DFT results

Calculations on a substitutional Ca impurity at the Ga site next to an O-site vacancy in β-gallia in C2/m, no. 12 (q = 0, S = 1/2, O site (3 Ga neighbors, d_avg = 1.91 Å) and Ga site (6 O neighbors, d_avg = 2.00 Å), point group ~C1) with HSE06 (remark: this charge is never the stable one) yield a total spin population on the Ca atoms of 0.10 electrons, a total spin population on the Ga atoms of 0.57 electrons and a total spin population on the O atoms of 0.33 electrons.
With HSE06, we obtain for a substitutional Ca impurity at the Hf site next to an O-site vacancy in m-hafnium dioxide (charge state -1, total spin 1/2, O site with CN = 3 (avg. O–Hf 2.08 Å), point group ≈ C1) a total spin population on the Ca atoms of 0.12 electrons, a total spin population on the Hf atoms of 0.57 electrons and a total spin population on the O atoms of 0.30 electrons.
With r2SCAN on HSE06 geometries, we obtain for a substitutional Ca impurity at the Ga site next to a N-site vacancy in gallium(III) nitride (GaN) (q = +1, S = 1/2, approximate Cs symmetry) a total spin population on the Ca atoms of 0.12 electrons, a total spin population on the Ga atoms of 0.53 electrons and a total spin population on the N atoms of 0.35 electrons.